First-principles data

HfCu2Al in P4mm by PET-OMat-S (machine-learned potential) => shear modulus (Hill average) 46.20 GPa, Young's modulus (Hill average) 123.3 GPa, elastic constant C11 150.1 GPa, elastic constant C12 115.7 GPa, elastic constant C13 104.3 GPa, elastic constant C33 166.2 GPa
LaCeNiO4 in I4mm by PET-OMat-S (machine-learned potential) (remark: doubtful: it relaxed to a cell whose proportions differ from the given one's by over 8%) => shear modulus (Hill average) 65.63 GPa, Young's modulus (Hill average) 170.4 GPa, elastic constant C11 249.3 GPa, elastic constant C12 51.45 GPa, elastic constant C13 103.9 GPa, elastic constant C33 256.4 GPa
MnCoNi6 in C2/m by MACE-MPA-0 (machine-learned potential) => shear modulus (Hill average) 94.48 GPa, Young's modulus (Hill average) 242.9 GPa, Poisson's ratio (Hill average) 0.285, longitudinal speed of sound in a polycrystal 6.039 km/s, transverse speed of sound in a polycrystal 3.309 km/s, elastic Debye temperature 490.8 K
Zr3Mo3C2N4 in P3m1 by PET-MAD-S 1.6 (machine-learned potential) => shear modulus (Hill average) 150.0 GPa, Young's modulus (Hill average) 377.5 GPa, elastic constant C11 411.6 GPa, elastic constant C12 133.6 GPa, elastic constant C13 186.7 GPa, elastic constant C33 544.9 GPa
Sn3Ge3Si2 in P3m1 by GFN1-xTB (tight binding) => shear modulus (Hill average) 23.70 GPa, Young's modulus (Hill average) 63.30 GPa, elastic constant C11 94.34 GPa, elastic constant C12 48.24 GPa, elastic constant C13 43.74 GPa, elastic constant C33 119.5 GPa
InAlO3 in R3c by MACE-MPA-0 (machine-learned potential) => shear modulus (Hill average) 91.25 GPa, Young's modulus (Hill average) 231.6 GPa, elastic constant C11 344.3 GPa, elastic constant C12 148.2 GPa, elastic constant C13 84.70 GPa, elastic constant C33 231.5 GPa
ordered Ga0.2Sc0.6Al0.2N in Cm by PET-OMAD-S (machine-learned potential) => shear modulus (Hill average) 133.7 GPa, Young's modulus (Hill average) 331.2 GPa, Poisson's ratio (Hill average) 0.239, longitudinal speed of sound in a polycrystal 8.943 km/s, transverse speed of sound in a polycrystal 5.238 km/s, elastic Debye temperature 795.2 K
CuAu-I ordered In0.5Ga0.5As in P-4m2 by LDA (remark: doubtful: the run may have ended in a false, metastable or unconverged electronic or spin state) => shear modulus (Hill average) 31.85 GPa, Young's modulus (Hill average) 82.60 GPa, elastic constant C11 110.8 GPa, elastic constant C12 39.29 GPa, Poisson's ratio (Hill average) 0.296, Vickers hardness (empirical estimate) 4.810 GPa
Rb2KNbO8 in I-42m by MACE-MPA-0 (machine-learned potential) => shear modulus (Hill average) 15.67 GPa, Young's modulus (Hill average) 41.21 GPa, elastic constant C11 70.75 GPa, elastic constant C12 26.21 GPa, elastic constant C13 24.57 GPa, elastic constant C33 48.31 GPa
SiS2-type beryllium chloride by PET-OMAD-S+D3(BJ) (machine-learned potential) => shear modulus (Hill average) 6.87 GPa, Young's modulus (Hill average) 17.52 GPa, Poisson's ratio (Hill average) 0.275
Fe2CoPd2Ni3 in C2/m by SevenNet-0 (machine-learned potential) => shear modulus (Hill average) 51.26 GPa, Young's modulus (Hill average) 134.7 GPa, Poisson's ratio (Hill average) 0.314, longitudinal speed of sound in a polycrystal 4.444 km/s, transverse speed of sound in a polycrystal 2.315 km/s, elastic Debye temperature 335.6 K
ZnPtAs2 in R3m by PET-MAD-S 1.6 (machine-learned potential) => shear modulus (Hill average) 11.28 GPa, Young's modulus (Hill average) 32.30 GPa, elastic constant C11 94.81 GPa, elastic constant C12 66.69 GPa, elastic constant C13 70.43 GPa, elastic constant C33 104.9 GPa